First-principles data

amorphous phase of Ga2O3, one H2 molecule, min.-energy site, 1 cell, d(center–nearest atom) = 2.41 Å in pristine glass, min. contact d(H···O) = 2.16 Å / rev-vdW-DF2 on r²SCAN+rVV10 geometries (remark: not checked against measurements; a learned potential made the glass; for the intact gas, which may also react with the glass) / solution energy (from the free gas, negative if bound) 0.15 eV
Ni3Al (trinickel aluminide) (space group Pm-3m), one F atom captured by the Ni monovacancy, F neighbouring 1 Al and 2 Ni, vacancy creation included, F from HF precursor giving off H2, Ni removed to its elemental phase / RPBE on rescaled r²SCAN geometries (remark: not checked against measurements; run without spin, though r2SCAN would give the crystal moments) / solution energy (without zero-point energy) 2.93 eV / solution energy (with zero-point energy from r2SCAN) 2.87 eV
CoSi2 (cobalt disilicide) (space group Fm-3m), Mn(Co) / RPBE on r²SCAN geometries (remark: not checked against measurements) / solution energy (against bulk Mn and bulk Co) 1.27 eV
BPSG with an atomic ratio B:P:Si = 3:2:14 (modeled as Si28B6P4O75), one CO molecule, min.-energy site, 1 cell, d(center–nearest atom) = 2.86 Å in pristine glass, min. contact d(C···O) = 2.87 Å / r²SCAN+rVV10 (remark: not checked against measurements; the glass is a bond-switching model) / solution energy (from the free gas, negative if bound) -0.26 eV / zero-point correction to the solution energy 0.04 eV
IrAl (space group Pm-3m), one N atom captured by the Al monovacancy, N coordinated by 3 Al and 2 Ir, vacancy formation energy included, N referenced to N2 gas and removed Al to elemental Al / r2SCAN (remark: not checked against measurements; the real crystal is probably full of vacancies, unlike this ideal one) / solution energy (without zero-point energy) 4.59 eV / solution energy (with zero-point energy) 4.63 eV
NiSi (space group Pnma), Sn on Ni's site, rich limits set by the pure elements or spontaneous vacancies, ignoring other compounds / RPBE on r²SCAN geometries (remark: not checked against measurements) / solution energy (Ni-rich, Sn from bulk Sn) 4.19 eV / solution energy (Si-rich, Sn from bulk Sn) 3.27 eV
an extra Cu atom in amorphous HfAl2O5, charge +2, Fermi level at mid-gap, mean over cells' lowest sites / r2SCAN (remark: not checked against measurements; a learned potential made the glass; the glass settled further in some cells) / solution energy (against bulk Cu) 1.76 eV / solution energy (against a free Cu atom) -2.14 eV
W (tungsten) (space group Im-3m), O–vacancy complex, relative to the vacancy-free host, O adjacent to 5 W, H2O as O source and H2 as by-product / RPBE on rescaled r²SCAN geometries (remark: not checked against measurements) / solution energy (without zero-point energy) 3.74 eV / solution energy (with zero-point energy from r2SCAN) 3.52 eV
amorphous sp²-BN, one Cl2 molecule, min.-energy site, 1 cell, d(center–nearest atom) = 2.63 Å in pristine glass, min. contact d(Cl···N) = 2.40 Å / PBE0-D3(BJ) on r²SCAN+rVV10 geometries (remark: not checked against measurements; the glass is a bond-switching model; for the intact gas, which may also react with the glass) / solution energy (from the free gas, negative if bound) 0.61 eV
Fe (space group Im-3m), H trapped at a vacancy, ferromagnetic, H next to 5 Fe, including the vacancy's formation, H taken from H2 gas / r²SCAN on rescaled RPBE geometries (remark: not checked against measurements; this functional tends to overestimate metals' moments) / solution energy (without zero-point energy) 1.68 eV / solution energy (with zero-point energy from RPBE) 1.68 eV
TiN (titanium mononitride) (space group Fm-3m), Cu(N), rich limits from the elemental reference phases or the onset of spontaneous vacancy formation, neglecting secondary compound phases / optB86b-vdW on r²SCAN geometries (remark: not checked against measurements) / solution energy (Ti-rich, Cu from bulk Cu) 3.25 eV / solution energy (N-rich, Cu from bulk Cu) 5.77 eV
amorphous SiO2 (densified), one Ne atom, min.-energy site, 1 cell, d(center–nearest atom) = 2.77 Å in pristine glass, min. contact d(Ne···O) = 2.79 Å / PBE0-D3(BJ) on r²SCAN+rVV10 geometries (remark: not checked against measurements; the glass is a bond-switching model) / solution energy (from the free gas, negative if bound) -0.03 eV
WSi2 (tungsten disilicide) (space group I4/mmm), Ni(W), rich limits from the elemental reference phases or the onset of spontaneous vacancy formation, neglecting secondary compound phases / RPBE on r²SCAN geometries (remark: not checked against measurements; may not be converged with the cell's size) / solution energy (W-rich, Ni from bulk Ni) 1.60 eV / solution energy (Si-rich, Ni from bulk Ni) 0.69 eV
Ta2N (ditantalum nitride) (space group P-31m), one F atom captured by the Ta monovacancy, F coordinated by 3 Ta and 3 N, vacancy formation energy included, F referenced to F2 gas and removed Ta to elemental Ta / PBEsol on rescaled r²SCAN geometries (remark: not checked against measurements) / solution energy (without zero-point energy) 0.02 eV / solution energy (with zero-point energy from r2SCAN) 0.06 eV
Rh (metallic rhodium) (space group Fm-3m), Ru(Rh) / RPBE on r²SCAN geometries (remark: not checked against measurements) / solution energy (against bulk Ru) 0.06 eV
an extra Pb atom in fluorosilicate glass (SiOF) with 7% F, charge +1, Fermi level at mid-gap, mean over cells' lowest sites / PBEsol on r²SCAN geometries (remark: not checked against measurements; the glass is a bond-switching model) / solution energy (against bulk Pb) 1.95 eV / solution energy (against a free Pb atom) -1.39 eV
amorphous HfO2, one Kr atom, at one cell's lowest site, centred 2.45 Å from the nearest atom of the undisturbed glass, closest contact Kr to O 2.68 Å / r²SCAN on r²SCAN+rVV10 geometries (remark: not checked against measurements; a learned potential made the glass) / solution energy (from the free gas, negative if bound) 1.71 eV
single interstitial Co atom in a-InGaZnO4, in charge state +2, E_F = (E_VBM + E_CBM)/2, averaged over the most favourable site per cell / r2SCAN (remark: not checked against measurements; a learned potential made the glass) / solution energy (against bulk Co) -1.66 eV / solution energy (against a free Co atom) -6.29 eV
an extra Ge atom in amorphous Si3N4, charge 0, mean over cells' lowest sites / PBEsol on r²SCAN geometries (remark: not checked against measurements; a learned potential made the glass; the guest binds to a flaw of the glass in some cells) / solution energy (against bulk Ge) 1.60 eV / solution energy (against a free Ge atom) -2.55 eV
V2N (divanadium nitride) (space group P-31m), Co(N), lowest-energy inequivalent site / RPBE on r²SCAN geometries (remark: not checked against measurements) / solution energy (against bulk Co and N2) 4.67 eV
added Na atom in a-SiCN:H (H content 39 at.%), in the 0 charge state, mean over the most stable site of each cell / PBEsol on r²SCAN geometries (remark: not checked against measurements; the glass is a bond-switching model; charge or spin leaves the guest in some cells; the glass settled further in some cells) / solution energy (against bulk Na) 0.62 eV / solution energy (against a free Na atom) -0.53 eV
RuAl (ruthenium aluminide) (space group Pm-3m), P(i), lowest-energy site, P coordinated by 2 Al and 4 Ru, P from PH3 with H2 as by-product / r2SCAN (remark: not checked against measurements) / solution energy (without zero-point energy) 2.80 eV / solution energy (with zero-point energy) 2.66 eV
Re (space group P63/mmc), Ni on Re's site / PBEsol on r²SCAN geometries (remark: not checked against measurements) / solution energy (against bulk Ni) 0.03 eV
Ti2N (dititanium nitride) (space group P42/mnm), Sn(N), rich limits from the elemental reference phases or the onset of spontaneous vacancy formation, neglecting secondary compound phases / r2SCAN (remark: not checked against measurements) / solution energy (Ti-rich, Sn from bulk Sn) 5.23 eV / solution energy (N-rich, Sn from bulk Sn) 9.63 eV